Relaxed structures from a DFT study of the gas-phase oxidative addition Rh(hfac)(CO) + HI → RhH(hfac)I(CO); hfac: hexafluoroacetylacetonate

They can include metastable forms and fragments. Learned potentials proposed many of the starting structures.

A free molecule (6 C, 6 F, 2 H, 1 I, 3 O and 1 Rh atoms, singlet), relaxed in ωB97X-D3(BJ):
19
pbc="F F F"
Rh 1.547 0.23 -1.426
C 1.752 -0.079 -3.257
O 1.861 -0.244 -4.371
H 1.076 1.583 -1.842
I 3.887 1.24 -1.484
O 1.427 0.611 0.569
C 0.418 0.407 1.294
C -0.81 -0.167 0.946
H -1.58 -0.26 1.707
C -1.068 -0.657 -0.339
O -0.319 -0.645 -1.351
C -2.432 -1.328 -0.624
F -3.235 -1.335 0.45
F -3.064 -0.676 -1.61
F -2.244 -2.597 -1.011
C 0.639 0.871 2.754
F -0.429 0.63 3.532
F 0.884 2.187 2.783
F 1.689 0.23 3.282

The reactants' complex (6 C, 6 F, 2 H, 1 I, 3 O and 1 Rh atoms, singlet), relaxed in ωB97X-D3(BJ):
19
pbc="F F F"
Rh -0.663 1.093 1.664
C -0.356 2.741 2.421
O -0.157 3.766 2.885
O -1.017 -0.746 0.834
C -0.465 -1.179 -0.215
C 0.477 -0.55 -1.028
H 0.85 -1.076 -1.903
C 0.964 0.741 -0.758
O 0.671 1.513 0.185
C 2.008 1.356 -1.719
F 2.315 0.539 -2.74
F 1.541 2.502 -2.235
F 3.141 1.627 -1.054
C -0.944 -2.6 -0.586
F -2.274 -2.601 -0.78
F -0.672 -3.454 0.414
F -0.365 -3.072 -1.7
I -2.373 0.426 3.473
H -2.68 -1.028 2.841
